{"compound": "Cl-covered Si(001)-2×1 with rebonded SB steps", "system": "reaction SiH4(g) + Cl* → SiH3* + HCl(g) (exchange with a surface group; the two bonds swap partners) at a surface Si atom that is rebonded to a step, 4.73 nm² cell", "method": "r²SCAN+rVV10", "remark": "not checked against measurements", "forward reaction barrier from the adsorbed state [eV]": 1.86, "ETS − E(separated reactants) [eV]": 1.61, "Ea,rev (from adsorbed products) [eV]": 1.07, "overall kinetic barrier for reaction and desorption (largest cumulative climb between any state and a later one) [eV]": 1.86}
{"compound": "α-cristobalite SiO₂(101) with a surface fluorine density of 4.9 nm⁻²", "system": "etch step (*O)SiF3 + HF(g) → *OH + SiF4(g) (HF breaking the last Si-O back bond; once the site has reacted with 2 HF), 1.63 nm² surface cell", "method": "HSE06-D3(BJ)//r²SCAN+rVV10 with a ωB97M-V cluster correction", "remark": "r2SCAN+rVV10 missed its lab check on barriers", "ΔE‡ relative to the adsorbed reactants [eV]": 1.32, "energy of the transition state with respect to the infinitely separated reactants [eV]": 0.98, "Ea,rev (from adsorbed products) [eV]": 1.41, "overall barrier height (greatest energy of any state above any preceding one, desorption steps included) [eV]": 1.32}